DFT results

polar orthorhombic (Pca21) Hf0.5Zr0.5O2 with Ge on 6.25% of the cation sites and Ti on 6.25% of the cation sites (stress-free, one quasi-random Hf14Zr14Ge2Ti2O64 cell) was studied in HSE06 (remark: not checked against measurements; the polar phase is strongly distorted; uncertain, as one strain is very soft), where its Hill average of the bulk modulus, K_H equals 127 GPa and its Hill-averaged shear modulus equals 62 GPa.
Within HISS, one H substituting for O in amorphous InGaZnO₄ (averaged over sites, Fermi level at E_C, chemical potentials from ½O₂ and ½H₂) (remark: a learned potential made the glass; not checked against measurements; some of its traps are shallow in r2SCAN, and may ionise in a larger cell) is found to have a formation energy of the defect in the -1 charge state of 4.76 eV.